{"compound": "hexagonal TaN", "space_group": "P-6m2, hexagonal", "system": "WC prototype, fully relaxed shear in the (0001)[1-100] slip system", "method": "RPBE", "remark": "not checked against measurements", "γ_eng at τ_peak [%]": 15.2}